Computed values

C14 Laves phase MgZn₂; DFT (PBEsol); calculated Eg: 0.00 eV; vs observed: band gap = 0 eV (metallic, no gap)
Cu₄TeI₂ (P-3m1); HSE06+D3; calculated Eg: 1.60 eV
ordered Cs₀.₄Li₀.₆F (P321); DD-r2SCANH with spin-orbit coupling; calculated Eg: 10.73 eV
Ir₃In₂Ga₂ (P4/mmm); r2SCAN meta-GGA; calculated Eg: 0.00 eV